Computed values

tetragonal Zr2MnSb3 [P-4m2] | DFT-r2SCAN (remark: the magnetic order is undecided) | net magnetic moment μ 0.6 μB per atom
hexagonal La3ReO6Cl3 [P63/m] | r2SCAN+rVV10 | net magnetic moment μ 0.0 μB per atom
TiWO2(PO4)2 [Pmn21] | r2SCAN+U | net magnetic moment μ 0.0 μB per atom
rhombohedral PaOF3 [R-3c] | r2SCAN+rVV10 | net magnetic moment μ 0.0 μB per atom
triclinic TlFe7Mo12O48 [P1] | r2SCAN+U (remark: the magnetic order is undecided) | net magnetic moment μ 0.1 μB per atom
orthorhombic SrLaCuTe3 [Pnma] | DFT-r2SCAN | net magnetic moment μ 0.0 μB per atom
tetragonal La4Zn3O4TeSe2S2 [I-4m2] | HSEsol | net magnetic moment μ 0.0 μB per atom
Cs3TlPb4O6 [P21/m] | DFT-HSE06 | net magnetic moment μ 0.0 μB per atom
rhombohedral IrO2H [R-3m] | DFT-HSE06 | net magnetic moment μ 0.0 μB per atom
CaPbS2 [I41/amd] | r2SCAN+rVV10 | net magnetic moment μ 0.0 μB per atom
Na6Sr4TaSbO12 [F222] | DFT-r2SCAN | net magnetic moment μ 0.0 μB per atom
Ni2RuWRe2O12 [Cmmm] | DFT-r2SCAN (remark: the magnetic order is undecided) | net magnetic moment μ 0.2 μB per atom